dibismuth tritelluride, sheet
functional: RPBE+D3
IP: 5.3 eV

diantimony trisulfide, sheet, fixed Sb₂Se₃ cell
functional: SCAN
IP: 5.8 eV

CrPSe₄, sheet, in-plane εxx = εyy = +2.4%
functional: DFT (PBEsol)
IP: 5.3 eV

tin(IV) oxide, sheet
functional: DFT (PBE)
IP: 8.7 eV

PtSSe, sheet, in-plane εxx = εyy = +2%
functional: DFT (PBEsol)
remark: doubtful
IP: 6.3 eV

CdI2, sheet
functional: vdW-DF-cx
IP: 6.1 eV

In₆TeS₂Se₃, sheet
functional: DFT (PBE)
remark: doubtful
IP: 5.9 eV

ordered In₀.₅Ga₀.₅S, sheet, in-plane εxx = εyy = -1.5%
functional: HSE06@PBE
remark: doubtful
IP: 7.2 eV